Simulation summary

Al2MgSe4 in P-42m
functional: PBEsol
remark: without LO-TO splitting
highest-frequency Γ mode without LO–TO splitting: 411 cm^-1

Mg2Hg2Se3Te in R3m, on the lattice of Cd2Hg2Se3Te
functional: PBEsol
remark: without LO-TO splitting
highest-frequency Γ mode without LO–TO splitting: 290 cm^-1

AuMoNb2 in Fm-3m
functional: MACE-MPA-0 (machine-learned potential)
remark: without LO-TO splitting
highest-frequency Γ mode without LO–TO splitting: 145 cm^-1

In2B3P5 in Imm2
functional: PBEsol
remark: without LO-TO splitting
highest-frequency Γ mode without LO–TO splitting: 741 cm^-1

Sn3HfS3Se5 in P3m1
functional: r2SCAN+rVV10
remark: without LO-TO splitting
highest-frequency Γ mode without LO–TO splitting: 328 cm^-1

LaGeN2F in Cmcm, -0.8% uniaxial strain along [100]
functional: r2SCAN
remark: without LO-TO splitting
highest-frequency Γ mode without LO–TO splitting: 979 cm^-1

Cs2TeS2 in Cmc21
functional: r2SCAN
remark: without LO-TO splitting
highest-frequency Γ mode without LO–TO splitting: 345 cm^-1

Sc2InAl2N5 in C2/m
functional: r2SCAN
remark: without LO-TO splitting
highest-frequency Γ mode without LO–TO splitting: 727 cm^-1

AlCdAsS in R3m, on the lattice of CdGaAsS
functional: PBEsol
remark: without LO-TO splitting
highest-frequency Γ mode without LO–TO splitting: 404 cm^-1

PbGe3Se2Te2 in Cm
functional: r2SCAN
remark: without LO-TO splitting
highest-frequency Γ mode without LO–TO splitting: 188 cm^-1

CsCl-type GaCo, at 6 GPa
functional: PET-OMAD-S (machine-learned potential)
remark: without LO-TO splitting
highest-frequency Γ mode without LO–TO splitting: 255 cm^-1

CoMnLa2Si6 in Amm2
functional: MACE-MPA-0 (machine-learned potential)
remark: without LO-TO splitting
highest-frequency Γ mode without LO–TO splitting: 336 cm^-1

Al4Te3SeAt4 in P1, at 1 GPa
functional: r2SCAN+D3(BJ)
remark: without LO-TO splitting
highest-frequency Γ mode without LO–TO splitting: 396 cm^-1

HfScAu8Zn2 in P-1, at 4.5 GPa
functional: PBEsol
remark: without LO-TO splitting
highest-frequency Γ mode without LO–TO splitting: 249 cm^-1

Pb3BeSTe3 in R3m
functional: PBEsol
remark: without LO-TO splitting
highest-frequency Γ mode without LO–TO splitting: 574 cm^-1

TaCoCu4 in F-43m, on the lattice of TaIrCu4
functional: PBEsol
remark: without LO-TO splitting
highest-frequency Γ mode without LO–TO splitting: 402 cm^-1

Sc2S2Se in Immm
functional: r2SCAN
remark: without LO-TO splitting
highest-frequency Γ mode without LO–TO splitting: 329 cm^-1

SrHOI in P63mc, at 3 GPa
functional: PBEsol
remark: without LO-TO splitting
highest-frequency Γ mode without LO–TO splitting: 3556 cm^-1

Mo3Nb2Al in Cmmm
functional: r2SCAN
remark: without LO-TO splitting
highest-frequency Γ mode without LO–TO splitting: 343 cm^-1

IrNbTaHf in F-43m
functional: PBEsol
remark: without LO-TO splitting
highest-frequency Γ mode without LO–TO splitting: 209 cm^-1

ZnHgTe2 in P3m1
functional: PBEsol
remark: without LO-TO splitting
highest-frequency Γ mode without LO–TO splitting: 181 cm^-1

NbAlO4 in F-43m
functional: LDA
remark: without LO-TO splitting
highest-frequency Γ mode without LO–TO splitting: 1045 cm^-1

GaAcF6 in R-3m, at 4 GPa
functional: r2SCAN
remark: without LO-TO splitting
highest-frequency Γ mode without LO–TO splitting: 608 cm^-1

alpha-SnS in Pnma, +3% biaxial strain in the (001) plane
functional: HSE06
remark: without LO-TO splitting
highest-frequency Γ mode without LO–TO splitting: 301 cm^-1